Calculated properties

crystal; symmetry; system; method; substitution energy [eV]
ZrO2; Pca21, orthorhombic; In_Zr center, 1 out of 8; PBEsol; 7.80